At the DD-PBE0 on HSE06 geometries level, a nitrogen–platinum defect pair (N_Si–Pt_Si) in Si-I (charge 0, spin 1/2, about C1 symmetry, nucleus: Si with 3 Si at 2.35 to 2.36 Å and 1 Pt at 2.37 Å, 2.37 Å from the atom with the most spin) (remark: this charge is never the stable one; the isotropic part lacks core polarization) shows a Fermi-contact hyperfine coupling a for silicon-29 of -119 MHz and a ²⁹Si anisotropic HFCC A_aniso (A∥ = A_iso + 2A_aniso) of -18.4 MHz.
According to r²SCAN on HSE06 geometries, a phosphorus–vacancy defect pair (P_Si–V_O) in alpha-quartz SiO₂ (charge 0, spin 1/2, about C1 symmetry, nucleus: Si with 3 O at 1.64 Å, with the most spin) (remark: the isotropic part lacks core polarization) has a Fermi-contact hyperfine coupling a for silicon-29 of -974 MHz and a ²⁹Si anisotropic HFCC A_aniso (A∥ = A_iso + 2A_aniso) of -40.0 MHz.
At the DD-PBE0 on HSE06 geometries level, an oxygen–vacancy defect pair (O_C–V_Si) in beta-SiC (3C polytype, charge +1, spin 3/2, about C3v symmetry, nucleus: Si with 4 C at 1.88 to 1.89 Å, 4.6 Å from the atom with the most spin, mean of 3 alike) (remark: a state with opposed spins is lower; not HSE06's ground state; the isotropic part lacks core polarization) shows a Fermi-contact hyperfine coupling a for silicon-29 of -2.05 MHz and a ²⁹Si anisotropic HFCC A_aniso (A∥ = A_iso + 2A_aniso) of -0.48 MHz.
According to r²SCAN on HSE06 geometries, a carbon–carbon defect pair (C_Si–C_Si) in beta-Si₃N₄ (charge +1, spin 1/2, about Cs symmetry, nucleus: Si with 4 N at 1.71 to 1.77 Å, 3.95 Å from the atom with the most spin, mean of 2 alike) (remark: the isotropic part lacks core polarization) has a Fermi-contact hyperfine coupling a for silicon-29 of -3.22 MHz and a ²⁹Si anisotropic HFCC A_aniso (A∥ = A_iso + 2A_aniso) of -0.78 MHz.
At the r²SCAN on HSE06 geometries level, a boron–vacancy defect pair (B_Ge–V_Si) in zincblende Si₀.₅Ge₀.₅ (an ordered alloy, charge -1, spin 1, about C3v symmetry, nucleus: Si with 4 Ge at 2.40 to 2.42 Å, 2.42 Å from the atom with the most spin, mean of 3 alike) (remark: the ground state is unsure; the isotropic part lacks core polarization) shows a Fermi-contact hyperfine coupling a for silicon-29 of -4.23 MHz and a ²⁹Si anisotropic HFCC A_aniso (A∥ = A_iso + 2A_aniso) of -1.01 MHz.
At the PBEsol on HSE06 geometries level, a nitrogen–vacancy defect pair (N_O–V_O) in sinoite (Si₂N₂O) (charge 0, spin 1/2, about Cs symmetry, nucleus: Si with 1 O at 1.63 Å and 3 N at 1.72 Å, 4.16 Å from the atom with the most spin, mean of 2 alike) (remark: the isotropic part lacks core polarization) shows a Fermi-contact hyperfine coupling a for silicon-29 of -6.85 MHz and a ²⁹Si anisotropic HFCC A_aniso (A∥ = A_iso + 2A_aniso) of -0.89 MHz.